First-principles data

heavily cerium-doped SnO2 (P42/mnm) with 3.12% tin-site substitution (8.6×10²⁰ cm⁻³), periodic dopants in the neutral charge state, lattice vectors of the r2SCAN-relaxed undoped host, spin-orbit effects omitted / LAK on r2SCAN geometries (remark: not checked against measurements) / mean energy of the second-lowest Ce f level in the conduction band (above the valence band edge) 3.03 eV / bottom of the second-lowest Ce f level in the conduction band (above the valence band edge) 2.77 eV / top of the second-lowest Ce f level in the conduction band (above the valence band edge) 3.53 eV / filling of the second-lowest Ce f level in the conduction band 0.0 % / share on Ce of the second-lowest Ce f level in the conduction band 91 %